With r2SCAN+rVV10, we obtain for monoclinic TiK2Te2S (#15) a magnitude of the Ti quadrupole coupling constant of 16.8 MHz, a max. NQR freq. (Ti) of 3.31 MHz, a V_zz(Te) of -8.92 ×10²¹ V/m², an EFG asymmetry parameter η at the Te site of 0.96, a V_zz(S) of -1.81 ×10²¹ V/m² and an EFG asymmetry parameter η at the S site of 0.65. Calculations on rhombohedral GaInCuO4 (#160) with r2SCAN+U yield a magnitude of the In quadrupole coupling constant of 196 MHz, a max. NQR freq. (In) of 32.7 MHz, a V_zz(Ga) of -11.0 ×10²¹ V/m², an EFG asymmetry parameter η at the Ga site of 0.00, a magnitude of the Ga quadrupole coupling constant of 45.5 MHz and a max. NQR freq. (Ga) of 22.7 MHz. With DFT (r2SCAN), we obtain for monoclinic ZnAg11Sr (#12) a magnitude of the Zn quadrupole coupling constant of 14.2 MHz and a max. NQR freq. (Zn) of 4.17 MHz. With DFT (r2SCAN), we obtain for orthorhombic AuZrSc (#63) a magnitude of the Zr quadrupole coupling constant of 42.1 MHz and a max. NQR freq. (Zr) of 12.6 MHz. Calculations on hexagonal Pd3Ti (#194) with DFT (r2SCAN) yield a magnitude of the Pd quadrupole coupling constant of 100 MHz and a max. NQR freq. (Pd) of 30.1 MHz. Calculations on orthorhombic Co2Sc2Si (#71) with DFT (r2SCAN) yield a magnitude of the Co quadrupole coupling constant of 5.06 MHz, a max. NQR freq. (Co) of 0.991 MHz, a V_zz(Si) of 3.63 ×10²¹ V/m² and an EFG asymmetry parameter η at the Si site of 0.90. With r2SCAN+rVV10, we obtain for orthorhombic MgCaBaAs2 (#36) a magnitude of the Ca quadrupole coupling constant of 1.68 MHz, a max. NQR freq. (Ca) of 0.357 MHz, a V_zz(Mg) of 0.91 ×10²¹ V/m², an EFG asymmetry parameter η at the Mg site of 0.89, a magnitude of the Mg quadrupole coupling constant of 4.40 MHz and a max. NQR freq. (Mg) of 1.18 MHz. Calculations on orthorhombic TiGa2O5 (#63) with DFT (r2SCAN) yield a magnitude of the Ti quadrupole coupling constant of 2.33 MHz and a max. NQR freq. (Ti) of 0.475 MHz. Calculations on tetragonal InIr4La2Ge3 (#115) with DFT (r2SCAN) yield a magnitude of the In quadrupole coupling constant of 131 MHz and a max. NQR freq. (In) of 21.9 MHz. Calculations on monoclinic AlCa2GeP (#11) with DFT (r2SCAN) yield a magnitude of the Ge quadrupole coupling constant of 11.6 MHz, a max. NQR freq. (Ge) of 1.85 MHz, a V_zz(P) of 4.57 ×10²¹ V/m² and an EFG asymmetry parameter η at the P site of 0.72. Calculations on rhombohedral KCuC2O6 (#148) with DFT (r2SCAN) yield a magnitude of the O quadrupole coupling constant of 7.24 MHz and a max. NQR freq. (O) of 1.96 MHz. Calculations on tetragonal TaKCs2Te4 (#121) with r2SCAN+rVV10 yield a magnitude of the K quadrupole coupling constant of 3.41 MHz, a max. NQR freq. (K) of 1.71 MHz, a V_zz(Ta) of -0.28 ×10²¹ V/m², an EFG asymmetry parameter η at the Ta site of 0.00, a magnitude of the Ta quadrupole coupling constant of 21.8 MHz and a max. NQR freq. (Ta) of 4.67 MHz. With DFT (r2SCAN), we obtain for tetragonal Ti4BBi2 (#87) a magnitude of the Bi quadrupole coupling constant of 194 MHz and a max. NQR freq. (Bi) of 31.6 MHz. With DFT (r2SCAN), we obtain for tetragonal Cu3NiLa2Sb4 (#115) a magnitude of the Ni quadrupole coupling constant of 2.23 MHz and a max. NQR freq. (Ni) of 1.12 MHz. Calculations on La3BiN (P63/mmc) with r2SCAN+rVV10 yield a magnitude of the Bi quadrupole coupling constant of 16.3 MHz, a max. NQR freq. (Bi) of 2.71 MHz, a V_zz(N) of -0.62 ×10²¹ V/m², an EFG asymmetry parameter η at the N site of 0.00, a magnitude of the N quadrupole coupling constant of 0.305 MHz and a max. NQR freq. (N) of 0.228 MHz. Calculations on orthorhombic GaPdY2 (#38) with DFT (r2SCAN) yield a magnitude of the Ga quadrupole coupling constant of 26.9 MHz and a max. NQR freq. (Ga) of 13.5 MHz.